Calculated properties

| formula | space group | method | formation energy [eV/atom] |
|---|---|---|---|
| Sr2AgMg | P4/mmm | PBEsol | -0.13 |